{"formula": "the reactant complex of the gas-phase silylation Cu(dmap)2 + SiHCl3 → Cu(SiCl3)(dmap) + Hdmap", "case": "doublet; Hdmap: 1-dimethylamino-2-propanol, dmap: 1-dimethylamino-2-propoxide", "xc": "PBE0-D3(BJ)//ωB97X-D3(BJ)", "remark": "not checked against measurements", "enthalpy at 298 K relative to the separated reactants [kJ/mol]": -25.6}
{"formula": "substitutional nitrogen (N_O) near the interface in an amorphous HfO2-on-InGa3Zn2O8 stack, both layers amorphous", "case": "2.3 Å from interface 1 in a-InGa3Zn2O8, coordinated by 2 Ga and 1 In", "xc": "HSE06 hybrid DFT", "remark": "one site in one model; the glass itself may hold the carrier; includes a wider rearrangement of the stack; not converged with the cell's size; this method missed its lab check", "transition level above valence band of amorphous InGa3Zn2O8 (+1/0) [eV]": 2.31, "transition level below conduction band of amorphous InGa3Zn2O8 (+1/0) [eV]": 0.55, "transition level above valence band of amorphous HfO2 (+1/0) [eV]": 1.82, "transition level below conduction band of amorphous HfO2 (+1/0) [eV]": 3.74, "transition level above valence band of amorphous InGa3Zn2O8 (0/-1) [eV]": 2.53, "transition level below conduction band of amorphous InGa3Zn2O8 (0/-1) [eV]": 0.33}
{"formula": "surface step Ru(acac)3* → Ru(CH3C(O)CHC(CH2)O)(acac)2* + H* on a slab of Ru(0001) carrying 15.7 preadsorbed Si atoms per nm²", "case": "1.59 nm² cell, acac: acetylacetonate", "xc": "optB88-vdW//rev-vdW-DF2", "remark": "this method puts whole depositions too far uphill; the search may have missed a lower arrangement of the layer", "reaction energy (each species adsorbed separately) [eV]": -2.16}
{"formula": "missing O atom with N added, near the boundary of amorphous SiO2 on amorphous InGaZnO4", "case": "6.3 Å from interface 2 on the amorphous InGaZnO4 side", "xc": "TASK", "remark": "one site in one model; includes a wider rearrangement of the stack; an unsure charge correction; the same calculation in HSE06 missed its lab check", "transition level above valence band of amorphous InGaZnO4 (+3/+2) [eV]": 1.22}
{"formula": "bare W(110)", "case": "O atom (bonded to C, and to W of the surface) of intact adsorbed RuCpEt(CO)2, coverage 0.88 per nm²", "xc": "r2SCAN ΔSCF on r2SCAN+rVV10 geometries", "remark": "not checked against measurements", "core-level O 1s binding-energy shift (relative to O bonded to C in gaseous RuCpEt(CO)2, after adding the adsorbate-free surface's work function) [eV]": -2.99, "initial-state part of the O 1s shift (relative to O bonded to C in gaseous RuCpEt(CO)2, after adding the adsorbate-free surface's work function) [eV]": 0.00, "final-state (screening) part of the O 1s shift (relative to O bonded to C in gaseous RuCpEt(CO)2, after adding the adsorbate-free surface's work function) [eV]": -2.99}
{"formula": "free-standing (-111) slab of monoclinic (P21/c) HfO2 with 6 cation layers", "case": "with 2 H2O taken up on each face, doped with 2 N for O and 1 O vacancy per 44 Å² cell, dopants in the middle layers", "xc": "one-shot HSE06 on r2SCAN+rVV10 orbitals and geometries", "remark": "not checked against measurements; sensitive to the arrangement of H; the k-mesh can miss a band edge", "ionisation energy (face with the higher vacuum level) [eV]": 7.13, "ionisation energy (face with the lower vacuum level) [eV]": 6.83, "electron affinity (face with the higher vacuum level) [eV]": 2.58, "electron affinity (face with the lower vacuum level) [eV]": 2.27, "calculated band gap (counting any surface states) [eV]": 4.55}
{"formula": "copper dialuminide", "sg": "I4/mcm", "case": "vacancy-assisted La migration, on the Al sublattice, in a pair with one Al vacancy", "xc": "optB86b-vdW on r2SCAN geometries", "remark": "not checked against measurements; an upper bound; activation energies built on it missed their lab check", "migration barrier (within the (110) plane) [eV]": 2.05, "upper bound on the migration barrier (in all three dimensions) [eV]": 2.23, "top of the highest hop in which the guest moves (above the lowest guest-vacancy pair) [eV]": 1.69}
{"formula": "aluminum nitride", "case": "point defect C_{Al}, net magnetization 1 μB (q = +2), 0 μB (q = +1)", "xc": "HSE06 hybrid DFT", "remark": "one vibration describes it poorly; from an extrapolated curve; such barriers missed their lab check, and real ones can be far lower", "Marcus capture barrier (hole capture at charge +1) [eV]": 0.34}
{"formula": "vapor-phase conversion of YCl3 and SiH2Cl2 into YHCl2 and SiHCl3 by exchange of ligands", "xc": "ωB97X-D3(BJ)", "Y-Cl distance (reacting bond in the first reactant) [Å]": 2.43, "Y-Cl Mayer bond order (reacting bond in the first reactant)": 1.02, "Hirshfeld charge on the Y in the first reactant [e]": 0.87, "Si-H distance (reacting bond in the second reactant) [Å]": 1.47, "Si-H Mayer bond order (reacting bond in the second reactant)": 0.94, "Hirshfeld charge on the Si in the second reactant [e]": 0.35}
{"formula": "loss of one H atom from adsorbed N2H4 to the Mo(110) surface, leaving NH2NH* and H*, at a N(CH3)2 precoverage of 2.7 per nm²", "case": "slab area 1.12 × 10⁻¹⁴ cm² per cell", "xc": "harmonic transition-state theory on optB88-vdW//rev-vdW-DF2", "remark": "the same calculation in rev-vdW-DF2 missed its lab check on clean surfaces' barriers; any barrier to entering the layer is left out", "log10 of the reaction probability per collision from the gas (300 °C, if the layer doesn't block it)": 0.0}
{"formula": "InGaZnO4 (amorphous)", "case": "Zn atom (with a share of the trapped electrons; neighbours O at 1.95 and 1.97 Å; H at 1.61 Å; nearest metal In at 2.63 Å; 1.61 Å from the defect) at an O vacancy holding one H (charge -1; as H on metal; the missing O was bonded to 2 In and 2 Zn; nearest metals Zn at 1.8 Å, Zn at 2.0 Å, In at 2.1 Å, In at 2.6 Å and Zn at 3.8 Å)", "xc": "HSE06 ΔSCF on r2SCAN geometries", "remark": "not checked against measurements; a learned potential made the glass; it may ionize in a larger cell; metals trap two of the electrons, and in HSE06 such forms are almost never as stable as charge +1; without the cell's charged background, about 0.2 eV higher per unit of positive charge", "core-level Zn 2p binding-energy shift (relative to its element's mean in the defect-free film) [eV]": -0.05}
{"formula": "bixbyite In2O3", "sg": "Ia-3", "case": "Y on In's site, C2-symmetric In site, charge +2, no free-carrier scattering, 1e20 defects/cm³, 300 K, relaxation-time approximation", "xc": "PBEsol (partly with r2SCAN force constants) + T-matrix and Boltzmann transport", "remark": "the same calculation in r2SCAN missed its lab check on dopants that give free carriers; the defect's scattering is probably a little low", "phonon frequency (below which 50% of the heat is carried) [THz]": 1.3, "phonon mean free path (below which 50% of the heat is carried) [nm]": 120}
{"formula": "indium arsenide", "case": "point defect H_{As}, charge-neutral defect, H relaxed from the lattice site to an interstitial-like position next to a vacancy", "xc": "DFT (PBEsol)", "remark": "from a small supercell, whose images affect the defect strongly; the host's gap nearly or wholly closes in this functional; rough, as a distortion around the defect is nearly unstable", "on-site force constant of H (softest direction) [eV/Å²]": 0.9, "on-site force constant of H (intermediate direction) [eV/Å²]": 1.2, "on-site force constant of H (stiffest direction) [eV/Å²]": 3.4}
{"formula": "rhombohedral barium titanate", "case": "point defect N_{O}", "xc": "r2SCAN with HSE06 band edges", "remark": "a charge may not be stable; the host's gap is unsure; this method missed its lab check", "transition level above valence band (+1/0) [eV]": 1.54, "transition level below conduction band (+1/0) [eV]": 2.41, "transition level above valence band (0/-1) [eV]": 1.67, "transition level below conduction band (0/-1) [eV]": 2.29}
{"formula": "amorphous In-Ga-Zn oxide (In:Ga:Zn = 3:2:1)", "case": "O atom (bonded to 2 In and 2 Zn; 3.75 Å from the defect) at interstitial H (charge -1; as H on metal; nearest metals Ga at 1.6 Å, Zn at 1.8 Å, Ga at 2.9 Å, Ga at 3.2 Å and In at 3.4 Å)", "xc": "r2SCAN meta-GGA", "remark": "not checked against measurements; a learned potential made the glass; usually not the lowest form at this charge; without the cell's charged background, about 0.2 eV higher per unit of positive charge; with the core hole its sign may differ", "initial-state O 1s binding-energy shift (relative to its element's mean in the defect-free film) [eV]": -0.03, "initial-state O 1s binding-energy shift (relative to the same atom without the defect) [eV]": -0.07}
{"formula": "bare Si0.5Ge0.5(100), with buckled dimers (p(2×2))", "case": "C atom (in C4H10Ga; bonded to 2 H, C and Ga; one of 2 alike) of reacted GaEt3 (split into C4H10Ga (on Ge) and C2H5 (on Si)), coverage 0.82 per nm²", "xc": "PBEsol ΔSCF on r2SCAN+rVV10 geometries", "remark": "its lab check passed, but had no case like this; one random arrangement of the alloy; other products may be lower", "core-level C 1s binding energy (from the vacuum level of the adsorbate-free surface, calibrated to one measured line) [eV]": 288.82}
{"formula": "α-quartz germanium dioxide", "sg": "P3_121", "case": "F_{O}-V_{O} pair, charge 0, spin 1/2, about C1 symmetry, nucleus: O with 2 Ge at 1.73 to 1.78 Å, 1.78 Å from the atom with the most spin, the lower in isotropic coupling's size of 2 such", "xc": "r2SCAN on HSE06 geometries", "remark": "this charge is never the stable one", "quadrupole coupling eQVzz/h of ¹⁷O [MHz]": -7.11, "net spin on the atom (in its Voronoi cell) [electrons]": 0.046}
{"formula": "4H-SiC(0001), with one OH on each top Si atom", "case": "band of the O-H stretch of hydrogen-bonded OH bonded to Si (the 3rd highest in wavenumber of 3 such; one mode per cell) at the reacting site after the step O-H* + HfCl4 → O-HfCl3* + HCl, 1.0 nm² cell", "xc": "DFT (PBEsol)", "remark": "not checked against measurements; an idealized termination; the product may have lower forms; rough, from few k-points", "infrared intensity (per cell, summed over both in-plane directions) [km/mol]": 1300}
{"formula": "reaction Ti(N(CH3)2)2Cl2* → Ti(CH3NCH2)(N(CH3)2)Cl2* + H* on Si-terminated C54-TiSi2(111) precovered with 13.9 H per nm²", "case": "slab area 1.36 × 10⁻¹⁴ cm² per cell", "xc": "optB88-vdW//rev-vdW-DF2", "remark": "the same calculation in rev-vdW-DF2 missed its lab check on clean surfaces' barriers; the surface itself rearranges; may include a further rebuilding of the surface", "activation barrier from the adsorbed reactant [eV]": 1.42, "energy of the transition state relative to the gas-phase reactant [eV]": 0.55}
{"formula": "interstitial O atom beneath the Ti(0001) surface", "case": "most stable subsurface site at depths of 2.15 to 4.3 Å, 1.9 O per nm²", "xc": "rev-vdW-DF2", "remark": "magnetic, but relaxed without spin", "largest displacement of a host atom [Å]": 0.11, "strain energy of the host lattice [eV]": 0.06}
{"formula": "reactant adduct in the vapor-phase protolysis step Ga(CH3O)F2 + CH3OH → Ga(CH3O)2F + HF", "case": "2S+1 = 1", "xc": "ωB97X-D3(BJ)", "Ga-F distance (bond that the reaction breaks) [Å]": 1.77, "Ga-F Mayer bond order (bond that the reaction breaks)": 0.95, "H-O distance (bond that the reaction breaks) [Å]": 0.97, "H-O Mayer bond order (bond that the reaction breaks)": 0.93, "Ga-O distance (bond that the reaction forms) [Å]": 2.02, "Ga-O Mayer bond order (bond that the reaction forms)": 0.45}
{"formula": "sublimation Mg2(thd)2(dmamp)2(s) → Mg2(thd)2(dmamp)2(g)", "case": "P-1 molecular crystal with 1 formula unit in the primitive unit cell", "xc": "r2SCAN-D4//rev-vdW-DF2", "remark": "the same calculation in rev-vdW-DF2 missed its lab check on differences between like compounds", "sublimation enthalpy at 298 K [kJ/mol]": 145.9}
{"formula": "ordered Mg0.5Zn0.5O", "sg": "Pmc2_1", "case": "point defect Li_{Mg}, atomically ordered alloy", "xc": "r2SCAN with HSE06 band edges", "remark": "a further charge may be stable; this method missed its lab check", "highest stable charge [e]": 0.00, "lowest stable charge [e]": -1}
{"formula": "cubic Y2O3", "sg": "Ia-3", "case": "Si on Y's site, on the Y site with 6 O neighbours at a mean 2.28 Å, net spin 1 μB at charge 0 and 0 μB at charge -1, in a metastable form at charge 0", "xc": "r2SCAN meta-GGA", "remark": "it has rearranged away from the named sites; one charge is never the lowest (negative U); the host also self-traps holes; from an extrapolated curve; such barriers missed their lab check, and real ones can be far lower", "classical capture barrier from the configuration-coordinate curves (hole capture at charge -1) [eV]": 0.62}
{"formula": "additional O atom in a-Ti38B25N37", "case": "in one cell, at the highest saddle of the easiest endless path, with nearby atoms B 1.39, Ti 1.92, Ti 1.99 Å away", "xc": "r2SCAN meta-GGA", "remark": "a learned potential made the glass; no mode is imaginary here, as the unstable one also moves the host", "vibrational frequency of O in the fixed host (lowest of three modes) [cm⁻¹]": 329, "vibrational frequency of O in the fixed host (middle of three modes) [cm⁻¹]": 494, "vibrational frequency of O in the fixed host (highest of three modes) [cm⁻¹]": 815}
{"formula": "palladium silicide", "sg": "P-62m", "case": "vacancy-assisted Y migration, on the Pd sublattice, in a pair with one Pd vacancy", "xc": "PBEsol on r2SCAN geometries", "remark": "not checked against measurements; activation energies built on it missed their lab check", "migration barrier (within the (001) plane) [eV]": 1.38, "upper bound on the migration barrier (in all three dimensions) [eV]": 2.47, "top of the highest hop in which the guest moves (above the lowest guest-vacancy pair) [eV]": 0.88}
{"formula": "β-Si3N4(0001) with 6.0 NH2 and 6.0 NH per nm²", "case": "etch step (*N)2SiF2 + HF(g) + iPrOH(g) → (*N)SiF3 + *NH + CH3(CH(CH3)(OH))(g) (HF breaking the Si-N back bond, with iPrOH as the proton's relay; once the site has reacted with 1 HF; the site also has a dative bond to *NH2), 1.50 nm² cell", "xc": "HSE06-D3(BJ)//r2SCAN+rVV10", "remark": "the product has a lower form", "calculated gap of the thin slab with its surface states (after the step, with any gaseous product gone) [eV]": 4.40, "highest occupied level of the slab (after the step, with any gaseous product gone, relative to vacuum) [eV]": -5.15, "lowest unoccupied level of the slab (after the step, with any gaseous product gone, relative to vacuum) [eV]": -0.75}
{"formula": "rutile titanium dioxide", "case": "point defect Os_{Ti}, net magnetization 1 μB (q = -1), 0 μB (q = -2)", "xc": "DD-r2SCAN", "remark": "the spin is unsure; depends on the cell's size; the host also self-traps holes; such values missed their lab check", "vertical emission energy if radiative (hole capture at charge -2) [eV]": 2.60}
{"formula": "Ti at the coincidence boundary between Rh (111) and hexagonal wurtzite AlN (000-1) terminated by N", "case": "solute coverage 1 atom per 0.75 nm², 4:3 coincidence cell, 30° rotation, AlN strained -0.1% and -0.1%", "xc": "RPBE", "remark": "not checked against measurements; an idealized interface, with no sites tried inside the AlN", "segregation energy from a substitutional site in bulk Rh (negative if bound) (most stable site) [eV]": -0.88}
{"formula": "amorphous indium gallium zinc oxide with an atomic ratio of In:Ga:Zn = 1:2:1", "case": "O atom (neighbours Zn at 1.99 Å (which has 4 O), In at 2.16 Å (6 O), Ga at 2.18 Å (5 O), In at 2.23 Å (6 O)), melt-quench model no. 5, without defects, 1 eV smearing, energy calibration from the experimental ZnO peak position", "xc": "r2SCAN with a full core hole", "remark": "not checked against measurements; a learned potential made the glass", "peak cross-section of the O K-edge absorption (1st of 2 peaks) [Mb]": 1.01, "peak cross-section of the O K-edge absorption (2nd of 2 peaks) [Mb]": 0.76}
{"formula": "gaseous AlMe2(nBu)", "case": "name: butyldimethylaluminium", "xc": "binary-encounter-Bethe (BEB) theory on G0W0 levels//ωB97X-D3(BJ)", "remark": "not checked against measurements", "electron-impact ionization rate coefficient (Maxwellian electrons, kT = 2 eV) [m³/s]": 5.3e-16, "electron-impact ionization rate coefficient (Maxwellian electrons, kT = 3 eV) [m³/s]": 4.5e-15, "electron-impact ionization rate coefficient (Maxwellian electrons, kT = 5 eV) [m³/s]": 3e-14, "electron-impact ionization rate coefficient (Maxwellian electrons, kT = 10 eV) [m³/s]": 1.6e-13}
{"formula": "ordered In0.25Al0.75P", "sg": "P-43m", "case": "point defect Mn_{i}, ordered alloy, under the most favorable growth conditions for the defect, Δμ_Mn = -0.58 eV relative to the elemental phase", "xc": "r2SCAN with HSE06 band edges", "remark": "a lower state may be missing; not checked against measurements", "formation energy with Fermi level at valence band top (charge +2) [eV]": -0.67, "formation energy with Fermi level at valence band top (charge +1) [eV]": 0.86, "formation energy with Fermi level at valence band top (charge 0) [eV]": 2.85, "formation energy with Fermi level at valence band top (charge -1) [eV]": 5.49, "formation energy with Fermi level in mid gap [eV]": 1.73}